First-principles data

Mg2Cd2SeTe3 in No. 160, vanadium substituting for Cd (next to 4 Te), 1 out of 8 by GAM (remark: doubtful: it includes the strain energy of another functional's geometry) => substitution energy 1.5 eV
Cu2ZrSTe2 in No. 12 by HSE06 hybrid DFT => theoretical band gap 0.9 eV
YHf2Zr3N6 in No. 2, neutral vacant Zr site (site 2 of 2), 36 atoms per supercell by GGA-PBEsol => density of states within about 0.4 eV of the Fermi level 0.252 states/eV per atom
magnesium sesquicarbide in No. 12, (010) surface, film thickness 7.0 Å by N12 => electron affinity 2.2 eV
Sr2IrZn in No. 160 by vdW-DF => density of states within about 0.2 eV of the Fermi level 0.681 states/eV per atom, mean Fermi velocity 4.339 10⁵ m/s
Zr8Sn2C4SbAs in Imm2 by MACE-MPA-0 (machine-learned potential) => transverse speed of sound in a polycrystal 3.475 km/s, elastic Debye temperature 443.4 K
thortveitite-type indium germanate in No. 12, C substituting for O (site 2 of 3), with 7.14% carbon by BEEF-vdW => net spin moment of the cell 2 μB, largest spin moment on one atom 0.790 μB
AlB2-type BaGa2, (11-20) surface, film thickness 17.5 Å by r²SCAN+rVV10 => surface energy 1.0 J/m²